DFT results

| formula | case | method | remark | defect level (+1/-1) above the valence band edge of monolayer WSe2 [eV] | defect level (0/-1) above the valence band edge of monolayer WSe2 [eV] |
|---|---|---|---|---|---|
| O(Hf)2 dangling-bond defect near the a-HfO2/ML-WSe2 interface | in the amorphous HfO2, 1.2 Å away from interface 2 | HISS | one site in one model; one charge is only metastable; the same calculation in HSE06 missed its lab check | -0.31 | -0.64 |